Relaxed structures from a DFT study of Hf on Al's site next to a vacancy of Al in Al2O3 (R-3c)

They can include metastable forms and reference structures, such as a clean host or a free molecule. Learned potentials proposed many of the starting structures, and made any amorphous part.

A periodic cell (Al74HfO114, charge -1, net moment 1 μB), relaxed in DD-r2SCAN (32.2% exact exchange):
189
Lattice="4.7188 10.8976 -4.2966 7.0782 -9.5354 -4.2966 -11.797 -1.3622 -4.2966" pbc="T T T"
O -0.727 -1.49 -11.821
O 1.633 0.095 -11.849
O -0.939 1.351 -11.733
Al 0.016 -0.054 -10.986
Al -0.025 2.707 -10.838
Al 0.009 -2.735 -10.505
Al -2.387 1.323 -10.461
Al 2.4 1.329 -10.54
O 0.857 4.077 -9.905
O 0.714 1.267 -9.805
O -1.625 2.842 -9.803
O -1.62 -5.33 -9.687
O -3.806 -4.097 -9.678
O 0.923 -4.094 -9.681
O -1.635 -2.833 -9.677
O 3.073 -2.831 -9.673
O -3.994 -1.256 -9.658
O 0.721 -1.257 -9.688
O 5.438 -1.247 -9.66
O 3.276 -0.011 -9.667
O -4.009 1.249 -9.661
O 5.451 1.246 -9.662
O 3.131 2.803 -9.702
O -3.807 4.088 -9.696
O -1.632 5.351 -9.658
O -1.455 -0.009 -9.645
Al -4.697 -5.578 -8.863
Al 0.005 -5.448 -8.85
Al -2.342 -1.36 -8.812
Al 2.329 -1.358 -8.833
Al 7.071 -1.358 -8.814
Al -4.69 2.749 -8.829
Al 4.744 2.71 -8.824
Al -2.365 6.793 -8.813
Al -2.372 -4.073 -8.388
Al 2.355 -4.086 -8.377
Al 4.714 -0.008 -8.357
Al 9.435 -0.011 -8.355
Al -0.023 0.158 -8.357
Al -2.173 4.021 -8.369
Al -4.713 8.186 -8.377
Al -4.724 0.001 -8.347
Hf 2.103 3.971 -8.308
O -3.279 -5.431 -7.584
O 8.696 3.97 -7.557
O -0.908 -9.549 -7.522
O -5.48 -6.712 -7.483
O -0.705 -6.693 -7.543
O 1.449 -5.447 -7.527
O -5.448 -4.179 -7.521
O -0.722 -4.187 -7.543
O 3.986 -4.169 -7.531
O -3.085 -2.614 -7.52
O 1.631 -2.628 -7.526
O 6.359 -2.615 -7.504
O -5.642 -1.358 -7.514
O 3.8 -1.366 -7.521
O 8.525 -1.358 -7.515
O -0.919 -1.346 -7.525
O -3.11 -0.119 -7.501
O 1.632 -0.137 -7.53
O 6.35 -0.119 -7.512
O -5.437 1.478 -7.517
O 4.009 1.455 -7.505
O 8.706 1.453 -7.5
O -3.246 2.729 -7.545
O 6.173 2.714 -7.518
O -5.431 3.98 -7.525
O 4.031 3.966 -7.506
O -3.05 5.54 -7.521
O -7.793 5.555 -7.53
O 1.572 5.701 -7.49
O -5.623 6.806 -7.532
O -0.921 6.846 -7.497
O -3.089 8.062 -7.516
O -3.085 -8.289 -7.447
O -0.8 1.397 -7.397
O 1.456 2.491 -7.359
O -0.647 4.051 -7.45
Al -2.336 -6.761 -6.793
Al -7.141 -6.807 -6.696
Al 2.349 -6.815 -6.681
Al -4.723 -2.703 -6.684
Al -0.016 -2.703 -6.708
Al 4.724 -2.698 -6.683
Al 9.44 -2.725 -6.692
Al 7.068 1.344 -6.673
Al -7.08 1.361 -6.684
Al -2.383 1.352 -6.663
Al -4.69 5.447 -6.709
Al 4.724 5.458 -6.681
Al -2.354 9.532 -6.689
Al 2.395 1.252 -6.595
Al -0.053 5.491 -6.606
Al -4.773 -5.374 -6.264
Al 4.663 -5.36 -6.276
Al -0.042 2.67 -6.32
Al 2.364 -9.53 -6.202
Al 0.004 -5.429 -6.223
Al -7.1 -1.363 -6.186
Al 2.344 -1.397 -6.214
Al 7.089 -1.376 -6.189
Al -2.359 -1.345 -6.209
Al -9.432 2.736 -6.226
Al -4.717 2.731 -6.215
Al 4.731 2.717 -6.188
Al -2.374 6.823 -6.206
Al 2.351 6.847 -6.193
Al 7.076 6.815 -6.206
O 5.5 -6.839 -5.494
O 7.819 -5.508 -5.505
O 3.09 -8.064 -5.362
O 0.907 -6.809 -5.374
O -1.655 -5.509 -5.437
O 3.065 -5.542 -5.388
O -8.712 -3.98 -5.373
O -3.997 -3.966 -5.376
O 0.716 -3.972 -5.377
O 5.435 -3.992 -5.362
O -6.171 -2.723 -5.36
O -1.445 -2.706 -5.382
O 3.274 -2.734 -5.376
O -8.729 -1.468 -5.372
O -4.005 -1.466 -5.371
O 0.714 -1.483 -5.376
O 5.442 -1.477 -5.367
O -6.356 0.111 -5.37
O 3.094 0.063 -5.36
O -8.535 1.371 -5.358
O -3.818 1.374 -5.364
O 5.635 1.351 -5.362
O -6.352 2.614 -5.38
O -1.653 2.615 -5.357
O -3.985 4.196 -5.371
O 0.737 4.2 -5.378
O 5.455 4.199 -5.367
O 3.271 5.444 -5.399
O 5.439 6.697 -5.379
O 3.084 8.291 -5.367
O 0.911 9.538 -5.362
O -1.672 0.088 -5.312
O 0.918 1.329 -5.309
O 3.118 2.589 -5.341
O -1.455 5.487 -5.333
O 0.72 6.725 -5.348
Al -2.352 -4.03 -4.554
Al -9.576 0.051 -4.551
Al -2.333 4.086 -4.557
Al 2.348 -4.083 -4.534
Al -4.719 0.009 -4.53
Al -0.01 0.001 -4.527
Al 4.719 -0.01 -4.513
Al 2.355 4.069 -4.54
Al 4.727 8.17 -4.534
Al 4.738 -8.201 -4.446
Al 2.356 -6.814 -4.072
Al -4.727 -2.713 -4.055
Al 0.003 -2.715 -4.067
Al 4.729 -2.73 -4.061
Al -7.094 1.34 -4.072
Al -2.344 1.371 -4.052
Al 4.724 5.441 -4.063
Al 2.335 1.354 -4.026
Al 0.015 5.432 -4.027
O 1.672 5.361 -3.263
O 1.631 -5.34 -3.234
O -0.922 -4.083 -3.236
O 3.791 -4.078 -3.233
O -3.078 -2.785 -3.231
O 1.632 -2.841 -3.226
O -0.727 -1.255 -3.212
O 4 -1.263 -3.219
O -5.441 -1.243 -3.219
O -3.284 0.02 -3.207
O 1.449 -0.045 -3.245
O 3.991 1.242 -3.212
O -5.452 1.256 -3.22
O -0.742 1.265 -3.194
O -3.083 2.84 -3.199
O 1.665 2.844 -3.238
O -0.929 4.086 -3.22
O 3.821 4.089 -3.226
Al 2.359 -1.363 -2.386
Al -2.362 -1.336 -2.383
Al 0.08 2.717 -2.293
Al 0.005 -0.005 -1.916
O 0.74 1.414 -1.19
O 0.91 -1.386 -1.084
O -1.639 -0.105 -1.048

A periodic cell (Al74HfO114, charge -2), relaxed in DD-r2SCAN (32.2% exact exchange):
189
Lattice="4.7188 10.8976 -4.2966 7.0782 -9.5354 -4.2966 -11.797 -1.3622 -4.2966" pbc="T T T"
O -0.738 -1.473 -11.809
O 1.582 0.127 -11.84
O -0.923 1.368 -11.818
Al -0.007 -0.001 -10.978
Al 4.717 0.005 -10.777
Al 0.008 -2.708 -10.483
Al -2.359 1.36 -10.505
Al 2.351 1.356 -10.518
O 3.186 0.008 -9.775
O 5.496 1.324 -9.776
O -1.628 -5.335 -9.667
O -3.795 -4.094 -9.668
O 0.911 -4.089 -9.667
O -1.632 -2.833 -9.652
O 3.087 -2.836 -9.652
O 0.725 -1.247 -9.663
O -1.454 -0.002 -9.668
O -3.992 1.249 -9.692
O 0.698 1.264 -9.677
O -1.639 2.838 -9.676
O -3.811 4.072 -9.664
O 0.919 4.08 -9.663
O -1.643 5.342 -9.695
O -3.984 -1.267 -9.648
O 3.082 2.826 -9.646
Al 6.947 -1.303 -8.858
Al -4.675 -5.486 -8.848
Al 0.008 -5.46 -8.825
Al -2.373 -1.351 -8.808
Al 2.466 -1.274 -8.843
Al 4.742 2.582 -8.831
Al -4.715 2.684 -8.831
Al -0.003 2.72 -8.831
Al -2.373 6.833 -8.826
Al -4.717 -8.185 -8.365
Al 2.347 -4.064 -8.368
Al -4.872 -0.13 -8.373
Al 0.006 -0.012 -8.375
Al 9.423 -0.011 -8.362
Al -2.369 4.087 -8.361
Al 2.384 4.075 -8.355
Al -2.346 -4.089 -8.349
Al -4.695 8.207 -8.302
O 6.379 -2.627 -7.574
O -0.907 6.763 -7.566
O -0.929 -9.525 -7.513
O -3.098 -8.274 -7.511
O -5.439 -6.697 -7.533
O -0.701 -6.702 -7.506
O -3.233 -5.481 -7.526
O 1.454 -5.438 -7.521
O -5.287 -4.214 -7.488
O -0.717 -4.205 -7.514
O 3.995 -4.214 -7.544
O -3.049 -2.629 -7.494
O 1.619 -2.616 -7.517
O -5.607 -1.468 -7.452
O -0.913 -1.359 -7.512
O 8.55 -1.371 -7.513
O -3.112 -0.131 -7.519
O 1.618 -0.105 -7.544
O 6.379 -0.097 -7.452
O -5.451 1.445 -7.547
O -0.734 1.465 -7.531
O 8.727 1.476 -7.528
O -3.275 2.714 -7.528
O 1.433 2.731 -7.524
O 6.173 2.742 -7.546
O -5.439 3.97 -7.52
O -0.729 3.969 -7.531
O 3.995 3.984 -7.503
O 8.71 3.982 -7.531
O -3.09 5.542 -7.522
O 1.646 5.547 -7.518
O -7.791 5.562 -7.512
O -5.638 6.821 -7.506
O -3.077 8.044 -7.518
O 3.798 -1.362 -7.441
O 3.99 1.484 -7.427
Al 4.754 -2.772 -6.791
Al -7.077 -6.824 -6.681
Al -2.335 -6.831 -6.676
Al 2.358 -6.811 -6.691
Al -0.009 -2.734 -6.684
Al 9.459 -2.735 -6.683
Al -2.377 1.338 -6.705
Al -7.076 1.387 -6.658
Al 2.308 1.372 -6.687
Al 7.108 1.41 -6.701
Al -4.72 5.449 -6.682
Al 0.002 5.446 -6.695
Al 4.706 5.454 -6.681
Al -4.657 -2.699 -6.601
Al 4.719 0.028 -6.542
Al 7.171 -1.354 -6.259
Al -7.103 -1.298 -6.315
Al 2.359 -9.527 -6.229
Al -4.683 -5.462 -6.189
Al 0.006 -5.467 -6.196
Al 4.73 -5.464 -6.223
Al -2.346 -1.356 -6.201
Al 2.308 -1.384 -6.238
Al -9.423 2.714 -6.212
Al -4.716 2.715 -6.215
Al -0.012 2.72 -6.21
Al 4.7 2.771 -6.205
Al -2.358 6.807 -6.231
Al 2.344 6.812 -6.188
Al 7.063 6.804 -6.186
O 5.458 -1.427 -5.6
O 3.096 0.103 -5.499
O 5.631 1.348 -5.507
O -1.604 8.202 -5.485
O 3.102 -8.048 -5.389
O 0.919 -6.814 -5.371
O 5.638 -6.808 -5.377
O -1.631 -5.561 -5.364
O 7.814 -5.569 -5.384
O 3.09 -5.548 -5.376
O 0.711 -3.982 -5.363
O 5.492 -3.989 -5.433
O 3.217 -2.753 -5.399
O -6.17 -2.741 -5.384
O -1.443 -2.727 -5.361
O 0.708 -1.472 -5.365
O -6.347 0.122 -5.361
O -1.628 0.113 -5.373
O -3.801 1.352 -5.384
O 0.909 1.364 -5.389
O -6.345 2.626 -5.38
O -1.644 2.608 -5.384
O 3.082 2.623 -5.351
O -3.998 4.191 -5.381
O 0.726 4.191 -5.381
O 5.445 4.208 -5.366
O -1.447 5.423 -5.395
O 3.269 5.449 -5.361
O 0.717 6.703 -5.38
O 5.43 6.704 -5.361
O 3.081 8.283 -5.365
O 0.912 9.542 -5.36
O -8.754 -3.996 -5.335
O -3.974 -3.987 -5.349
O -8.75 -1.464 -5.311
O -3.959 -1.481 -5.333
O -8.528 1.407 -5.318
Al -2.358 4.08 -4.554
Al 4.715 -8.167 -4.539
Al -2.356 -4.091 -4.514
Al 2.331 -4.106 -4.526
Al -9.425 0.009 -4.522
Al -4.732 -0.012 -4.531
Al 0.016 0.023 -4.531
Al 2.356 4.066 -4.519
Al 4.711 8.18 -4.513
Al 2.342 -6.814 -4.082
Al -0.011 -2.714 -4.053
Al 2.509 1.3 -4.062
Al -2.366 1.36 -4.073
Al 4.722 5.45 -4.056
Al 0.019 5.455 -4.096
Al -4.746 -2.721 -4.021
Hf 4.744 -2.446 -4.005
Al -7.074 1.332 -4.038
O -5.408 1.283 -3.267
O 1.624 -5.339 -3.222
O -0.918 -4.08 -3.214
O 3.777 -4.112 -3.205
O -3.086 -2.841 -3.207
O 1.613 -2.836 -3.203
O -5.432 -1.244 -3.23
O -0.735 -1.245 -3.22
O -3.26 0.004 -3.223
O 1.422 0.016 -3.231
O -0.735 1.264 -3.228
O -3.077 2.838 -3.232
O 1.652 2.828 -3.231
O -0.903 4.081 -3.247
O 3.81 4.114 -3.208
O 1.64 5.338 -3.223
O 3.786 -1.145 -3.059
O 3.967 1.355 -3.098
Al -2.371 -1.363 -2.381
Al 0.025 2.726 -2.412
Al 2.245 -1.336 -2.287
Al -0.028 0.027 -1.914
O 0.863 -1.349 -1.062
O -1.645 -0.104 -1.074
O 0.717 1.484 -1.08

A periodic cell (Al74HfO114, net moment 2 μB), relaxed in r2SCAN:
189
Lattice="4.7594 10.9914 -4.332 7.1392 -9.6175 -4.332 -11.8986 -1.3739 -4.332" pbc="T T T"
O -0.73 -1.491 -11.914
O 1.649 0.108 -11.914
O -0.93 1.381 -11.902
Al -0.004 -0.002 -11.079
Al 0.009 -2.751 -10.586
Al -2.387 1.373 -10.583
Al 2.381 1.369 -10.592
O 3.112 -2.865 -9.756
O -4.024 -1.26 -9.75
O 0.733 -1.265 -9.754
O 5.495 -1.275 -9.758
O -1.459 -0.003 -9.751
O 3.305 -0.013 -9.765
O 0.726 1.261 -9.752
O 5.498 1.252 -9.769
O -1.663 2.861 -9.751
O 3.106 2.858 -9.75
O -1.643 -5.372 -9.723
O -3.841 -4.087 -9.703
O 0.926 -4.125 -9.744
O -1.638 -2.848 -9.742
O -4.033 1.266 -9.743
O -3.851 4.125 -9.744
O 0.922 4.129 -9.743
O -1.661 5.388 -9.743
Al -4.759 -5.483 -8.891
Al -0.003 -5.5 -8.901
Al -2.378 -1.374 -8.905
Al 2.385 -1.378 -8.916
Al 7.144 -1.386 -8.902
Al -4.776 2.749 -8.898
Al 4.765 2.736 -8.932
Al -0.007 2.754 -8.936
Al -2.389 6.868 -8.912
Al -4.753 -8.224 -8.387
Al -2.373 -4.131 -8.412
Al 2.376 -4.123 -8.425
Al -4.757 -0.003 -8.422
Al -0.001 -0.003 -8.435
Al 4.774 -0.018 -8.446
Al 9.516 0.006 -8.421
Al -2.393 4.121 -8.429
Al 2.387 4.118 -8.419
Al -4.771 8.245 -8.427
O 4.059 1.471 -7.656
O -0.924 -9.624 -7.576
O -3.108 -8.358 -7.56
O -5.501 -6.754 -7.55
O -0.728 -6.759 -7.569
O -3.303 -5.486 -7.557
O 1.459 -5.492 -7.576
O -5.493 -4.235 -7.569
O -0.723 -4.231 -7.572
O 4.018 -4.224 -7.58
O -3.092 -2.638 -7.572
O 1.651 -2.634 -7.586
O 6.418 -2.637 -7.584
O -5.648 -1.402 -7.589
O -0.915 -1.369 -7.582
O 3.845 -1.387 -7.605
O 8.601 -1.352 -7.573
O -3.107 -0.117 -7.582
O 1.655 -0.113 -7.604
O 6.413 -0.115 -7.588
O -5.462 1.479 -7.563
O -0.754 1.481 -7.605
O 8.788 1.489 -7.58
O 1.436 2.747 -7.602
O 6.228 2.746 -7.59
O -3.302 2.753 -7.579
O -5.508 3.996 -7.576
O -0.739 4.015 -7.61
O 4.052 4.027 -7.617
O 8.779 4.013 -7.575
O -7.862 5.593 -7.574
O -3.114 5.606 -7.582
O -5.681 6.862 -7.584
O -0.928 6.873 -7.587
O -3.111 8.13 -7.594
O 1.662 5.594 -7.55
Al 2.425 1.367 -6.824
Al -0.013 5.515 -6.77
Al 4.779 5.493 -6.78
Al -2.376 9.615 -6.751
Al -7.148 -6.871 -6.737
Al -2.381 -6.866 -6.738
Al 2.375 -6.873 -6.744
Al -4.741 -2.757 -6.745
Al 0.003 -2.744 -6.744
Al 4.769 -2.745 -6.749
Al 9.535 -2.705 -6.712
Al -7.079 1.395 -6.662
Al -2.398 1.365 -6.743
Al 7.142 1.368 -6.74
Al -4.77 5.482 -6.746
Al -9.537 2.805 -6.353
Al 2.383 -9.62 -6.256
Al -4.765 -5.497 -6.251
Al 0.002 -5.493 -6.256
Al -2.377 -1.374 -6.259
Al 2.388 -1.379 -6.266
Al 7.148 -1.374 -6.259
Al -0.04 2.703 -6.322
Al 4.788 2.76 -6.296
Al -2.389 6.872 -6.271
Al 2.349 6.911 -6.278
Al 7.139 6.866 -6.269
Al 4.732 -5.469 -6.249
Al -7.108 -1.387 -6.245
Al -4.744 2.753 -6.249
O 3.146 2.62 -5.621
O 3.155 0.077 -5.469
O 0.868 1.359 -5.472
O 3.109 -8.133 -5.413
O 0.926 -6.872 -5.422
O 5.64 -6.853 -5.39
O -1.651 -5.606 -5.414
O 3.098 -5.603 -5.414
O -8.799 -4.015 -5.42
O -4.027 -4.016 -5.402
O 0.731 -4.007 -5.416
O 5.481 -4.003 -5.404
O -6.212 -2.758 -5.413
O -1.454 -2.741 -5.42
O 3.302 -2.749 -5.418
O -8.79 -1.481 -5.428
O -4.025 -1.489 -5.413
O 0.733 -1.482 -5.418
O 5.5 -1.499 -5.424
O -6.393 0.101 -5.387
O -1.655 0.109 -5.415
O -8.604 1.363 -5.408
O -3.833 1.37 -5.411
O 5.69 1.369 -5.424
O -6.375 2.629 -5.37
O -1.661 2.632 -5.421
O -4.023 4.235 -5.413
O 0.516 4.24 -5.434
O 5.481 4.229 -5.418
O -1.451 5.475 -5.415
O 3.409 5.659 -5.436
O 0.731 6.751 -5.417
O 5.462 6.757 -5.425
O 3.104 8.365 -5.418
O 0.92 9.613 -5.417
O 7.84 -5.587 -5.344
Al 4.751 -8.243 -4.56
Al -2.365 -4.118 -4.587
Al 2.378 -4.116 -4.581
Al -9.529 0.011 -4.573
Al -4.751 -0.003 -4.563
Al -0.014 -0.011 -4.57
Al 4.79 -0.031 -4.597
Al -2.375 4.118 -4.556
Al 4.748 8.225 -4.562
Al 2.382 -6.872 -4.099
Al 4.759 -2.753 -4.092
Al -4.759 -2.746 -4.099
Al 0.002 -2.74 -4.097
Al -7.147 1.369 -4.067
Al -2.382 1.375 -4.089
Hf 2.417 1.682 -4.056
Al 4.672 5.377 -4.034
Al 0.09 5.481 -4.03
O 1.659 -5.383 -3.257
O -0.922 -4.114 -3.276
O -3.111 -2.858 -3.252
O 1.649 -2.86 -3.251
O -5.483 -1.272 -3.252
O -0.742 -1.265 -3.251
O 4.035 -1.262 -3.253
O 3.833 -4.121 -3.248
O -3.303 0 -3.248
O 1.427 -0.022 -3.238
O 4.176 1.248 -3.206
O -5.486 1.256 -3.238
O -0.748 1.266 -3.233
O -3.117 2.86 -3.248
O 3.869 4.036 -3.162
O -0.96 4.146 -3.226
O 1.442 2.987 -3.086
O 1.622 5.498 -3.134
Al -2.383 -1.364 -2.406
Al 2.379 -1.375 -2.409
Al -0.112 2.773 -2.315
Al -0.008 -0.002 -1.909
O 0.916 -1.384 -1.076
O -1.659 -0.108 -1.077
O 0.695 1.475 -1.041

A periodic cell (Al74HfO114, charge -1, net moment 1 μB), relaxed in r2SCAN:
189
Lattice="4.7594 10.9914 -4.332 7.1392 -9.6175 -4.332 -11.8986 -1.3739 -4.332" pbc="T T T"
O -0.733 -1.502 -11.918
O 1.647 0.097 -11.948
O -0.937 1.366 -11.829
Al 0.015 -0.053 -11.077
Al -0.027 2.732 -10.923
Al 0.008 -2.759 -10.59
Al -2.409 1.333 -10.564
Al 2.421 1.341 -10.617
O 0.868 4.112 -9.978
O 0.721 1.277 -9.881
O -1.64 2.864 -9.883
O -1.637 -5.379 -9.768
O -3.839 -4.131 -9.757
O 0.932 -4.13 -9.759
O -1.649 -2.858 -9.756
O 0.728 -1.268 -9.767
O 3.157 2.827 -9.778
O -3.84 4.125 -9.775
O 3.101 -2.857 -9.749
O -4.028 -1.265 -9.74
O 5.486 -1.257 -9.739
O -1.468 -0.007 -9.725
O 3.305 -0.012 -9.745
O -4.043 1.261 -9.744
O 5.496 1.258 -9.741
O -1.646 5.399 -9.731
Al -4.741 -5.628 -8.931
Al 0.003 -5.494 -8.925
Al -2.363 -1.371 -8.89
Al 2.35 -1.371 -8.906
Al 7.135 -1.368 -8.888
Al 4.784 2.734 -8.896
Al -4.729 2.772 -8.905
Al -2.386 6.852 -8.885
Al -2.394 -4.108 -8.457
Al 2.38 -4.124 -8.438
Al -4.765 0.001 -8.417
Al 4.755 -0.01 -8.421
Al 9.516 0.005 -8.421
Al -0.022 0.155 -8.428
Hf 2.123 4.005 -8.374
Al -2.193 4.056 -8.438
Al -4.755 8.254 -8.443
O -0.918 -9.63 -7.581
O -0.713 -6.751 -7.605
O -3.307 -5.476 -7.644
O 1.46 -5.496 -7.587
O -5.496 -4.212 -7.577
O -0.728 -4.224 -7.607
O 4.023 -4.218 -7.583
O 1.646 -2.651 -7.587
O -3.112 -2.635 -7.582
O 6.414 -2.636 -7.566
O -5.691 -1.368 -7.576
O -0.926 -1.358 -7.589
O 3.834 -1.381 -7.581
O 8.599 -1.366 -7.579
O -3.137 -0.119 -7.565
O 1.646 -0.136 -7.593
O 6.406 -0.118 -7.574
O -5.484 1.49 -7.579
O 4.043 1.467 -7.564
O 8.784 1.478 -7.569
O 6.223 2.738 -7.579
O -3.274 2.752 -7.609
O -5.478 4.013 -7.586
O 4.062 4 -7.566
O 8.774 4.01 -7.621
O -7.861 5.602 -7.591
O -3.079 5.589 -7.581
O 1.587 5.744 -7.552
O -5.672 6.864 -7.593
O -0.928 6.904 -7.558
O -3.117 8.132 -7.576
O -3.113 -8.36 -7.507
O -5.521 -6.76 -7.531
O -0.803 1.409 -7.457
O -0.657 4.082 -7.509
O 1.469 2.518 -7.421
Al -7.201 -6.866 -6.754
Al -2.356 -6.816 -6.846
Al -0.016 -2.727 -6.767
Al -4.732 5.495 -6.764
Al 2.366 -6.875 -6.732
Al -4.764 -2.724 -6.741
Al 4.764 -2.733 -6.738
Al 9.52 -2.747 -6.75
Al 2.416 1.263 -6.651
Al -7.141 1.373 -6.741
Al -2.406 1.365 -6.723
Al 7.134 1.359 -6.735
Al -0.054 5.536 -6.664
Al 4.764 5.504 -6.738
Al -2.373 9.615 -6.744
Al -0.042 2.698 -6.368
Al 0.004 -5.476 -6.272
Al -4.815 -5.419 -6.308
Al 4.729 -5.434 -6.297
Al -2.382 -1.36 -6.262
Al 2.367 -1.411 -6.262
Al -9.519 2.753 -6.277
Al -4.758 2.754 -6.264
Al -2.394 6.882 -6.254
Al 7.136 6.873 -6.255
Al 2.387 -9.61 -6.249
Al -7.161 -1.374 -6.235
Al 7.148 -1.387 -6.238
Al 4.771 2.739 -6.235
Al 2.372 6.905 -6.242
O 5.565 -6.901 -5.57
O 7.883 -5.55 -5.551
O -1.667 -5.557 -5.482
O 3.112 -8.13 -5.409
O 0.912 -6.867 -5.417
O 3.092 -5.594 -5.431
O -8.788 -4.014 -5.416
O -4.031 -4 -5.418
O 0.723 -4.006 -5.421
O 5.485 -4.02 -5.401
O 3.302 -2.757 -5.418
O -6.225 -2.745 -5.402
O -1.457 -2.732 -5.428
O -8.806 -1.479 -5.413
O -4.04 -1.479 -5.415
O 0.721 -1.495 -5.42
O 5.488 -1.488 -5.41
O -6.413 0.113 -5.413
O -1.686 0.086 -5.365
O 3.119 0.064 -5.403
O 0.926 1.341 -5.357
O -8.612 1.38 -5.399
O -3.852 1.383 -5.411
O 5.683 1.363 -5.405
O -6.409 2.635 -5.424
O -1.668 2.636 -5.402
O 3.142 2.612 -5.382
O -4.019 4.229 -5.411
O 0.742 4.235 -5.423
O 5.5 4.235 -5.41
O -1.467 5.537 -5.378
O 3.298 5.491 -5.442
O 0.726 6.782 -5.394
O 5.485 6.754 -5.422
O 3.11 8.363 -5.412
O 0.921 9.623 -5.408
Al -2.371 -4.069 -4.594
Al 2.371 -4.122 -4.575
Al -9.647 0.05 -4.576
Al -4.761 0.008 -4.568
Al -0.011 0.001 -4.572
Al 4.759 -0.009 -4.553
Al -2.35 4.125 -4.591
Al 2.371 4.104 -4.578
Al 4.764 8.24 -4.573
Al 4.818 -8.22 -4.525
Al 2.38 -6.877 -4.102
Al 4.771 -2.752 -4.092
Al -4.768 -2.737 -4.086
Al 0.004 -2.742 -4.1
Al -7.154 1.353 -4.102
Al -2.359 1.375 -4.087
Al 2.35 1.372 -4.054
Al 0.013 5.482 -4.06
Al 4.763 5.486 -4.094
O 1.645 -5.387 -3.26
O -0.93 -4.12 -3.263
O 3.824 -4.112 -3.258
O 1.647 -2.866 -3.252
O -3.105 -2.813 -3.258
O 1.463 -0.044 -3.265
O 1.664 2.866 -3.256
O -0.938 4.127 -3.258
O 3.85 4.122 -3.252
O 1.683 5.408 -3.291
O -5.488 -1.253 -3.245
O -0.734 -1.273 -3.243
O 4.034 -1.273 -3.243
O -3.311 0.017 -3.236
O -5.5 1.266 -3.247
O -0.738 1.258 -3.241
O 4.023 1.254 -3.237
O -3.12 2.856 -3.242
Al -2.383 -1.351 -2.405
Al 2.381 -1.379 -2.406
Al 0.03 2.746 -2.3
Al -0.001 -0.019 -1.943
O 0.748 1.422 -1.203
O 0.917 -1.398 -1.094
O -1.646 -0.106 -1.06
